DFT results

- GeSi7O16 (P3121), Va_O (q = 0) defect, Wyckoff position 6c at (0.06, 0.85, 0.28), O-rich limit: DFT (r2SCAN) formation enthalpy 4.17 eV